{"formula": "Mg7InSn2", "sg": "I4/mmm", "xc": "HSE06", "calculated band gap [eV]": 0.00}